First-principles data

Compound; Space group; Case; Theory; Remark; Result; measured
C15 NaPt2; Fd-3m; -; SevenNet-l3i5 (machine-learned potential); -; lowest zone-center optical phonon frequency (negative if imaginary) 62.15 cm⁻¹; -
NbTi; Pm-3m, cubic; -; DFT-PBEsol; -; "lattice parameter along the a axis 3.223 Å; density ρ 6.982 g/cm3; average distance from each atom to its closest neighbor 2.791 Å"; -
bcc Fe; Im-3m; -2% biaxial strain in the (001) plane; DFT-PBE; -; "D(E) averaged from about 0.2 eV below to about 0.2 eV above EF 0.969 states/eV per atom; Fermi-surface average of vF 4.001 10⁵ m/s; degree of spin polarisation around EF 45.17 %; maximum spin magnetic moment on a single atom 2.150 Bohr magnetons; mean in-plane stress σ∥ (positive = tensile) -5.174 GPa"; unstrained Fe (α, Im-3m): ordered moment = 2.175 μB (for Fe, 300 K, spin moment)
chalcopyrite lithium indium telluride; I-42d, tetragonal; -; PBE+D3; -; volume per atom 32.9 Å3/atom; -
PdAuSn8; C222, orthorhombic; biaxially strained by +1.6% in the (010) plane; DFT-PBEsol; -; "lattice parameter along the a axis 6.558 Å; lattice parameter b 11.32 Å; lattice parameter c 6.591 Å; density ρ 8.502 g/cm3; average distance from each atom to its closest neighbor 2.806 Å; min. Sn–1NN distance 2.791 Å"; -
Ba2LuNbO6; P4/mmm, tetragonal; P = 6 GPa; DFT-PBE; -; volume per atom 14.5 Å3/atom; -
Cs2PbSnI6; P4/mmm; -; DFT-PBE; -; ΔEf -1.09 eV atom⁻¹; -
Ag2CuAl; P3m1, trigonal; P = 2.5 GPa; DFT-r2SCAN; -; "lattice parameter along the a axis 2.821 Å; lattice parameter c 8.731 Å; density ρ 8.453 g/cm3; average distance from each atom to its closest neighbor 2.623 Å; average distance from the Al site to its 12 nearest neighbors 2.727 Å"; -
K2AuAs; Cmcm, orthorhombic; biaxially strained by -1% in the (001) plane; DFT-PBEsol; doubtful; εs 13.0; -
boron nitride (BN); Fmm2, orthorhombic; uniaxially strained by +1% along [010]; vdW-DF-cx; -; "strain energy 0.164 meV atom⁻¹; uniaxial stress (tension positive) 0.605 GPa"; -
α-germanium telluride; -; (0001) plane strained biaxially by +3%, remaining dimensions unchanged; HSE06@PBE; -; computed energy band gap 0.87 eV; unstrained GeTe (R3m): optical gap = 0.8 eV (crystalline, approximate absorption edge, probably Burstein-shifted above the true gap)
Nb3V3As2; R32, rhombohedral; uniaxially strained by +1.6% along [11-20]; DFT-r2SCAN; doubtful; D(E) averaged from about 0.2 eV below to about 0.2 eV above EF 0.498 states/eV per atom; -
FeNiB2; Pmc21; -; DFT-r2SCAN; doubtful; D(E) averaged from about 0.2 eV below to about 0.2 eV above EF 0.208 states/eV per atom; -
HfZrO4; Pc; -; DFT-PBEsol; -; "lattice parameter along the a axis 5.056 Å; lattice parameter b 5.035 Å; lattice parameter c 5.240 Å; density ρ 8.307 g/cm3; average distance from each atom to its closest neighbor 2.063 Å; cell angle beta (conventional cell) 90.16 degrees"; -
Pb3S2Te; P-3m1; -; DFT (LDA); without LO-TO splitting; highest-frequency Γ mode without LO–TO splitting 224 cm⁻¹; -
AsNbO4; Pmn21, orthorhombic; uniaxially strained by +2.4% along [001]; PBE+D3(BJ); -; "strain energy 0.697 meV atom⁻¹; uniaxial stress (tension positive) 0.955 GPa"; -
SnGe7; P-43m, cubic; -; DFT-PBE; -; B0 54 GPa; -
defect chalcopyrite mercury thiogallate; -; -; HSE06@PBE; -; computed direct gap Eg,dir 2.492 eV; smallest direct gap = 2.85 eV (single crystal, 300 K, approximate, onset of direct transitions, Schottky barrier photosensitivity spectrum)
NbMoIr6; P-6m2, hexagonal; -; r2SCAN+rVV10; -; D(E) averaged from about 0.2 eV below to about 0.2 eV above EF 0.456 states/eV per atom; -
Rb4PtPd; R-3m, rhombohedral; cell parameters taken from K4PtPd; DFT-PBE; -; computed energy band gap 0.88 eV; -
tetragonal lead titanate; P4mm, tetragonal; uniaxially strained by -0.75% along [110]; GW (G0W0@LDA); -; computed energy band gap 3.56 eV; -
Na2GeO2; C2/c, monoclinic; -; DFT-PBE; -; mh* (harmonic average over directions) 4.991 m₀; -
Ge2SbInTe5; P3m1, trigonal; -; rVV10; -; volume per atom 31.3 Å3/atom; -
CuPt-ordered Ga2AsSb; R3m, rhombohedral; -; PBE+D3; -; volume per atom 26.6 Å3/atom; -